DFT results

compound; space group; theory; calculated energy band gap [eV]
CdCs3H5; No. 140; hybrid DFT (HSE06); 3.63
Ra2NBr; R-3m; hybrid DFT (HSE06); 1.54
PuCs3F7; No. 8; hybrid DFT (HSE06); 4.10
V4NiS8; No. 2; hybrid DFT (HSE06); 0.72
US2Br2; No. 12; hybrid DFT (HSE06); 2.66
RuSe2Br6; No. 12; hybrid DFT (HSE06); 1.93
Ti4BaS8; No. 166; hybrid DFT (HSE06); 0.00
Co5ZnBa6Si6O24; No. 1; hybrid DFT (HSE06); 4.43